Calculated properties

outward diffusive transport of fluorine at the stepped (211)-oriented Rh surface, least strongly bound atom of the F adlayer (5.6 nm⁻², 4 per cell), from its lowest-energy site within 2.15 Å below the surface to its lowest-energy adsorption site, other adatoms remaining on the surface by r2SCAN+rVV10 + harmonic transition-state theory on rescaled rev-vdW-DF2 geometries and vibrations (remark: not checked against measurements; the slab may have a lower magnetic state; metastable, as a structure with a displaced host atom lies lower; the saddle leads to a state with a displaced host atom; almost no barrier, so only a formal rate) => decimal logarithm of the rate constant k in reciprocal seconds at 200 °C 13.0, decimal logarithm of the rate constant k in reciprocal seconds at 300 °C 13.0, decimal logarithm of the rate constant k in reciprocal seconds at 400 °C 13.0